Simulation summary

| compound | space group | case | theory | remark | result |
|---|---|---|---|---|---|
| zinc blende gallium phosphide | F-43m, cubic | phosphorus-site tellurium, q = +1 | r2SCAN | such values missed their lab check, which had only other elements; one k-point can split like atoms by about 0.3 eV | initial-state Ga 2p binding-energy shift from the perfect crystal (mean over 4 atoms 2.6 Å from the defect's centre) 0.52 eV; initial-state P 2p binding-energy shift from the perfect crystal (mean over 11 atoms 3.9 Å from the defect's centre) 0.33 eV |
| hexagonal gallium nitride | - | calcium–gallium complex (Ca_Ga–Ga_i), q = 0 | r2SCAN | such values missed their lab check, which had only other elements | initial-state Ga 2p binding-energy shift from the perfect crystal (one atom 3.9 Å from the defect's centre) 0.68 eV |
| zinc blende gallium arsenide | F-43m, cubic | gallium-site bismuth, q = 0 | r2SCAN | such values missed their lab check, which had only other elements; one k-point can split like atoms by about 0.3 eV | initial-state Ga 2p binding-energy shift from the perfect crystal (mean over 11 atoms 4.1 Å from the defect's centre) -0.02 eV |
| CuAu-I ordered InGaAs2 | - | gallium-site iridium, (001) layers occupied alternately by In and Ga (in practice a mostly random solid solution), charge q = +2 | r2SCAN | such values missed their lab check, which had only other elements; one k-point can split like atoms by about 0.3 eV | initial-state Ga 2p binding-energy shift from the perfect crystal (mean over 4 atoms 4.2 Å from the defect's centre) 0.37 eV; initial-state In 3d binding-energy shift from the perfect crystal (mean over 8 atoms 4.2 Å from the defect's centre) 0.41 eV |
| beta-gallium oxide | C2/m, monoclinic | hafnium–zinc complex (Hf_Ga–Zn_Ga), net charge 0, at the Ga lattice position having 6 O atoms 1.94 to 2.07 Å away | r2SCAN | such values missed their lab check, which had only other elements | initial-state Ga 2p binding-energy shift from the perfect crystal (one atom 2.8 Å from the defect's centre) -0.02 eV; initial-state Ga 2p binding-energy shift from the perfect crystal (one atom 4.0 Å from the defect's centre) -0.15 eV; initial-state Ga 2p binding-energy shift from the perfect crystal (one atom 4.5 Å from the defect's centre) -0.25 eV; initial-state Ga 2p binding-energy shift from the perfect crystal (one atom 4.7 Å from the defect's centre) 0.16 eV |